At the r2SCAN level, a (10-17)-oriented surface of hexagonal ordered Sn<sub>0.5</sub>Ge<sub>0.5</sub>Te (#186) (remark: may be polar) shows a surface energy of 0.30 J/m2.
At the r2SCAN level, the (103) surface of LiCu2Zn2Al7 (P4/mmm) shows a surface energy of 0.93 J/m2.
At the r²SCAN+rVV10 level, a (21-30)-oriented surface of hexagonal Au<sub>2</sub>Bi<sub>3</sub> (#194) (remark: perhaps lowered by a distortion) shows a surface energy of 0.59 J/m2.
According to r²SCAN+rVV10, the (0001) surface of KGa3SnP4 (P3m1) (remark: may be polar) has a surface energy of 0.68 J/m2.
At the r²SCAN+rVV10 level, the (211) surface of Ba4Bi2Te (I-42d) (remark: perhaps lowered by a distortion) shows a surface energy of 0.60 J/m2.
According to r2SCAN, a (121)-oriented surface of orthorhombic perovskite O<sub>3</sub>RhSr has a surface energy of 1.27 J/m2.
At the r2SCAN level, a (0001)-oriented surface of hexagonal N<sub>2</sub>ScTa (#194) shows a surface energy of 3.19 J/m2.
At the r²SCAN+U level, a (10-1)-oriented surface of monoclinic CuK<sub>5</sub>O<sub>4</sub> (#14) shows a surface energy of 0.46 J/m2.
At the r2SCAN level, a (010)-oriented surface of monoclinic F<sub>5</sub>Hg<sub>2</sub>K (#14) shows a surface energy of 0.35 J/m2.
At the r2SCAN level, the (11-20) surface of Co3Sn3Ge3IrTe6 (R-3) (no spin) (remark: may be polar) shows a surface energy of 0.93 J/m2.
At the r2SCAN level, a (01-18)-oriented surface of rhombohedral FeMnMo<sub>6</sub>V<sub>2</sub> (#160) shows a surface energy of 2.95 J/m2.
At the r²SCAN+rVV10 level, a (112)-oriented surface of tetragonal LiNaTe (#129) shows a surface energy of 0.40 J/m2.
According to r2SCAN, the (331) surface of Pt6GaAl (Fm-3m) has a surface energy of 1.89 J/m2.
According to PBEsol, a (100)-oriented surface of orthorhombic Cu<sub>5</sub>Rb<sub>3</sub>Se<sub>5</sub> (#20) has a surface energy of 0.16 J/m2.
According to r2SCAN, a (01-15)-oriented surface of rhombohedral CoNi (#166) has a surface energy of 2.54 J/m2.
At the PBEsol level, a (110)-oriented surface of cubic B<sub>6</sub>O<sub>13</sub>Zn<sub>4</sub> (#217) (remark: may be polar) shows a surface energy of 1.58 J/m2.
According to r2SCAN, a (510)-oriented surface of monoclinic N<sub>2</sub>Ti<sub>5</sub> (#15) has a surface energy of 2.28 J/m2.
According to r2SCAN, a (310)-oriented surface of monoclinic GaGeN<sub>3</sub>Zn (#9) has a surface energy of 1.98 J/m2.
According to LDA, a (10-11)-oriented surface of rhombohedral AgBaP<sub>3</sub> (#166) has a surface energy of 0.32 J/m2.
According to r2SCAN, a (110)-oriented surface of chalcopyrite BeGeP<sub>2</sub> has a surface energy of 1.12 J/m2.
According to r2SCAN, a (0001)-oriented surface of rhombohedral GaIrSi<sub>6</sub> (#166) has a surface energy of 1.14 J/m2.
According to r2SCAN, a (0001)-oriented surface of rhombohedral SnTe<sub>3</sub>Zr (#148) has a surface energy of 0.14 J/m2.
At the r2SCAN level, an ordered ZnGe₀.₅Si₀.₅As₂(010) slab (P222₁) shows a surface energy of 0.85 J/m2.
According to r²SCAN+rVV10, a (112)-oriented surface of triclinic BC<sub>2</sub>ClF<sub>12</sub>O<sub>2</sub> (#1) has a surface energy of 0.09 J/m2.